Calculated properties

Q: What does RS-DDH give for substitutional Na on the Ba site (Na_Ba) in BaCO3 in Ama2, no. 40 (substituted fraction x = 1/6)?
A: The calculated largest spacing between adjacent energy levels near the Fermi level is 6.507 eV, the total spin moment per cell is 1 μB and the maximum spin magnetic moment on a single atom is 0.133 μB.

Q: What does LDA give for the (101) surface of NiAu4Ag in P4/mmm (11.1 Å film)?
A: The calculated electronic band gap is 0.00 eV.